| compound | symmetry | case | method | remark | volume per atom [Å³/atom] |
|---|---|---|---|---|---|
| tetragonal Cu3Ga | I4/mmm | - | DFT-r2SCAN | - | 12.1 |
| tetragonal ZrAuZn | I4mm | - | SevenNet-0 (machine-learned potential) | doubtful: it relaxed to a cell whose proportions differ from the given one's by over 8% | 18.1 |
| rhombohedral CaCoCu2 | R3m | - | DFT-PBEsol | - | 17.2 |
| orthorhombic Ga3AlPSb3 | Pmm2 | - | DFT-PBEsol | - | 26.3 |
| cubic Mg2AuAg | Fm-3m | starting from the Fm-3m structure | PET-OMAD-S (machine-learned potential) | - | 17.4 |
| orthorhombic Mg3Zr | Cmmm | - | DFT-PBEsol | - | 21.9 |
| LaSc2InN | P4/mmm | - | r2SCAN+D3(BJ)-ATM | - | 20.9 |
| hexagonal BaAlSn | P-6m2 | - | DFT (LDA) | - | 30.5 |
| HfSHBr | R3m | - | HSE06+D3 | - | 17.7 |
| triclinic CsGaCl3 | P-1 | - | DFT-PBEsol | - | 34.0 |
| SrHfO3 | R-3c | - | WC | - | 13.5 |
| monoclinic Mg2Zn2S3Se | Pm | -0.8% uniaxial deformation along [010] | DFT-PBEsol | - | 21.6 |